Calculated properties

Crystal & System & Method & Remark & Optical effective mass of the electrons [m_e] & Unscreened plasma energy [eV] \\
\hline
F-43m InSb host with silicon incorporated at 3.12% of the indium lattice positions (4.5×10²⁰ cm⁻³) & without spin-orbit coupling, r2SCAN+rVV10 cell size and shape kept as before doping, periodically spaced neutral dopants & HSE06 on r2SCAN geometries & this method missed its lab check; the sampled k-points may miss some valleys & 0.172 & 1.90 \\